Calculations on the ZnTe cluster model Zn(OH)(H2O)2-TeH in the intermediate state of its Zn–Te bond-breaking reaction with HCl in water (3 further explicit waters, etchant at 1 mol/L, its parts already together, a path on which the metal first binds the new group; at this point: with the bond whole and a new group other than water on the metal) with ωB97M-V/SMD//B3LYP-D4 yield a Zn-Te Wiberg bond order (bond to the leaving group) of 0.41, an intrinsic atomic orbital charge on the central Zn of 1.39 e, an intrinsic atomic orbital charge on the leaving Te of -0.63 e and a Zn-Cl Wiberg bond order (new bond) of 0.22.